Computed values

Task: estimate the DFT-r2SCAN result for NaBa4Ta3O12 (Im-3m) (remark: doubtful).
Answer: hole conductivity effective mass (directional harmonic mean) 3.416 m₀